At the DD-PBE0 on HSE06 geometries level, the v_Ga–F_i complex in GaN (gallium nitride) (charge +1, spin 3/2, about C3v symmetry, nucleus: Ga with 4 N at 1.94 to 1.98 Å, 4.94 Å from the atom with the most spin) (remark: a state with opposed spins is lower; the ground state is unsure) shows a C_Q(⁶⁹Ga) of 10.3 MHz and a Voronoi spin population of the atom of 0.001 electrons.